{"formula": "GdCrO4", "sg": "I4_1/amd", "case": "(110) surface plane, 5.1 Å film", "xc": "r2SCAN", "electron affinity [eV]": 5.03}
{"formula": "KAsF6", "sg": "C2/m", "case": "(001) surface plane, 8.4 Å film", "xc": "HSE06", "electron affinity [eV]": 3.12}
{"formula": "SrBe2N2", "sg": "I4/mcm", "case": "(101) surface plane, 8.9 Å film", "xc": "PBEsol", "electron affinity [eV]": 2.09}
{"formula": "scheelite LuPO4", "case": "(001) surface plane, 5.5 Å film", "xc": "HISS", "electron affinity [eV]": 1.80}